Calculated properties

Q: What does SCAN give for half-Heusler YNiSb (+0.8% biaxial strain in the (001) plane)?
A: The elastic strain energy is 1.739 meV atom⁻¹ and the direction-averaged in-plane stress σip (positive for tension) is 1.857 GPa.

Q: What does vdW-DF-cx give for SrCrSi₄O₁₀ (No. 130)?
A: The calculated band gap is 1.72 eV.